We ran WC on the (100) surface of CaCoMnGe2 in I-4m2 (7.9 Å film) (remark: doubtful: it includes the strain energy of another functional's geometry) and found that its surface energy per unit area is 1.65 J/m^2. When the (11-20) surface of BeZn4S5 in R3m (3.7 Å film) is calculated with PET-MAD-S 1.6 (machine-learned potential), the surface energy per unit area is 0.42 J/m^2. We ran PET-OMAD-S (machine-learned potential) on a (0001)-oriented surface of hexagonal HfGe2 (hafnium digermanide) in #180 (21.0 Å thick film) and found that its surface energy per unit area is 1.63 J/m^2. We ran DFT-PBEsol on a monoclinic Fe7Ga3(110) slab in #12 (10.5 Å thick film) and found that its surface energy per unit area is 2.48 J/m^2. When a monoclinic Sc5S2(001) slab in #15 (15.5 Å thick film) is calculated with hybrid DFT (HSE06) (remark: doubtful: it includes the strain energy of another functional's geometry), the surface energy per unit area is 1.29 J/m^2. We ran PET-OMAD-S (machine-learned potential) on a tetragonal Y4Sc3(110) slab in #139 (12.1 Å thick film) and found that its surface energy per unit area is 0.92 J/m^2. We ran HISS on a monoclinic Pd3AgTe(010) slab in #11 (9.4 Å thick film) (remark: doubtful: it includes the strain energy of another functional's geometry) and found that its surface energy per unit area is 0.75 J/m^2. We ran MACE-MPA-0 (machine-learned potential) on a trigonal Ta2Mo(10-10) slab in #164 (11.9 Å thick film) and found that its surface energy per unit area is 2.80 J/m^2.